Calculations on RhLi7 in Fm-3m with MACE-MPA-0 (machine-learned potential) yield a formation energy of -0.03 eV atom⁻¹. With PET-MAD-S 1.6+D3(BJ) (machine-learned potential), we obtain for InGa5P2Sb4 in P3m1 a formation energy of -0.21 eV atom⁻¹.